Crystal, Symmetry, measured, Functional, Formation energy [eV per atom]
sodium molybdenum oxide NaMoO2, "P-1, #2", -, r²SCAN+U, -1.77
CaDyTiNbO4N2, "Pm, #6", -, r2SCAN, -2.79
MgS, P63/mmc, MgS (Fm-3m): formation enthalpy -351.6 kJ/mol (298 K), r2SCAN, -1.63
lanthanum yttrium silicide La3YSi8, "P-4m2, #115", -, r2SCAN, -0.66
LiV2O4 spinel, -, -, r2SCAN, -2.61
full-Heusler Fe2TaAl, -, -, r2SCAN, -0.29
ruthenium molybdenum selenide RuMo2Se4, "P-1, #2", -, r²SCAN+rVV10, -0.66
indium aluminum oxide In15AlO24, "Aea2, #41", -, r2SCAN, -1.90
RbGeI3, Pna21, -, r²SCAN+rVV10, -0.88
bismuth gold telluride BiAuTe, "C2/c, #15", -, r²SCAN+rVV10, -0.12
1T-NbTe2, "P-3m1, #164", -, vdW-DF-cx, -0.43
Ba4SrFeTa2O12, C2/m, -, r²SCAN+U, -3.04
intermetallic Y2Mn2Co15, "R-3m, #166", -, r2SCAN, -0.11
lanthanum gallium aluminum oxide La2GaAlO6, "R-3, #148", -, r2SCAN, -3.29
Hg3SnO2F6, "R-3m, #166", -, B3LYP, -1.60
NiSi(BO3)2, "R-3, #148", -, r²SCAN+U, -2.47
iron ruthenium sulfide Fe3RuS8, "P2/m, #10", -, r²SCAN+rVV10, -0.59
Ta2WRe, P4/nmm, -, r2SCAN, -0.34
barium zirconium oxide Ba3Zr2O7, "I4/mmm, #139", -, r2SCAN, -3.47
Ta2MnB2, P4/mbm, -, r2SCAN, -0.70
AuGaO2, R-3m, -, HSE06, -1.19
magnesium beryllium selenide MgBeSe2, "I-42d, #122", -, r²SCAN+rVV10, -1.16
La2Pt2O7, Fd-3m, -, HSE06, -1.97
calcium bismuth telluride CaBiTe4, "P-3m1, #164", -, r2SCAN, -0.71